Y2PtSi3 in P6/mmm, Co substituting for Pt, 1 in 4 by PET-OMat-S (machine-learned potential) -> substitutional energy 1.25 eV
ScCuIn in P63/mmc by HISS -> calculated VBM–CBM gap 0.00 eV
TaMo3Rh2Co2 in Fmm2 by PBEsol -> longitudinal wave velocity of the polycrystalline aggregate 5.950 km/s, isotropic aggregate V_S 3.035 km/s, θ_D^el 423.1 K
ordered Ta2W2.5Mo0.5 in P4/mmm, Zr-on-Ta substitution (site 1 of 2), 1 in 16 by r2SCAN+SOC -> density of states within about 0.4 eV of the Fermi energy 0.627 states/eV per atom
Pd2AgSn2 in P-3m1, Sb-on-Sn substitution, 1 in 12 by PBEsol -> density of states within about 0.4 eV of the Fermi energy 0.294 states/eV per atom
Pd5Zn in P-62m by PET-MAD-S 1.6 (machine-learned potential) -> lowest q = 0 optical phonon frequency ν_opt (minus sign if imaginary) 80.53 cm^-1
BaRuRhP2 in I-4m2, neutral P vacancy, 25-atom cell, from the pure elements by PBEsol -> defect formation enthalpy ΔH_f 3.60 eV
ZrTiTa2Si8 in Amm2, neutral Ta vacancy, 36-atom cell, from the pure elements by SevenNet-l3i5 (machine-learned potential) -> defect formation enthalpy ΔH_f 2.28 eV
Mg12PdIn3 in P4/mmm, Ca-on-Mg substitution (site 1 of 5), 4.17% Ca by SCAN+rVV10 -> density of states within about 0.4 eV of the Fermi energy 0.410 states/eV per atom
La3Rh2PtSn3 in P31m, neutral Sn monovacancy, 27-atom cell, from the pure elements by r2SCAN -> defect formation enthalpy ΔH_f 2.16 eV
Nb4W2Si3Ge in Amm2 by PBEsol -> cell volume per atom 15.3 Å³ per atom
Ti5Te4 in I4/m by r2SCAN (remark: doubtful: it includes the strain energy of another functional's geometry) -> formation energy from the elements -0.76 eV per atom
In2Ga2N3As in Cm, (010) facet, 5.1 Å film by HSE06 -> valence band maximum below the vacuum level 5.52 eV
Ta2W2O11 in R-3m by r2SCAN+D3(BJ) -> cell volume per atom 15.4 Å³ per atom
RbTlIn2Cl4 in P2/m, Na substituting for Rb, 1 in 4 by HSE06 -> a-axis length 7.897 Å, lattice parameter b 4.604 Å, c-axis lattice parameter 7.990 Å, average distance from the dopant site to its 6 nearest neighbors 2.915 Å, volume change per atom -1.743 %
Pd15AuIn4 in P4/mmm, neutral Pd monovacancy (site 5 of 6), 40-atom cell, from the pure elements by r2SCAN+SOC (remark: doubtful: it includes the strain energy of another functional's geometry) -> defect formation enthalpy ΔH_f 1.03 eV
ZrTaSe2Te2 in C2/m by rVV10 -> density of states within about 0.4 eV of the Fermi energy 0.433 states/eV per atom
C in Fd-3m by DSH -> calculated largest spacing between adjacent energy levels near the Fermi level 5.635 eV, calculated occupied-unoccupied gap 5.635 eV [measured: band gap 5.47 eV (diamond, 300 K)]
Sr4PbSe5 in I4/m by PBEsol -> bulk modulus B 47 GPa
Sc2BiSe in R-3m by PET-MAD-S 1.6 (machine-learned potential) -> Hill shear modulus 38.42 GPa, VRH-averaged elastic modulus E 95.83 GPa, single-crystal elastic constant C11 108.4 GPa, single-crystal elastic constant C12 29.87 GPa, single-crystal elastic constant C13 47.54 GPa, single-crystal elastic constant C33 102.3 GPa
LaRu2SiAs in I4mm, (100) facet, 12.6 Å film by SG4 (remark: doubtful: it includes the strain energy of another functional's geometry) -> specific surface energy 2.04 J/m2
Ta3WS6Se2 in Imm2 by r2SCAN+D3(BJ)-ATM+SOC -> density of states within about 0.4 eV of the Fermi energy 0.470 states/eV per atom
Sc2PtPd in Fm-3m, (110) facet, 6.9 Å film by r2SCAN -> work function 3.73 eV
In2AlAsSb2 in I-4m2, (100) facet, 8.8 Å film by PBEsol+D3(BJ) -> EA 3.78 eV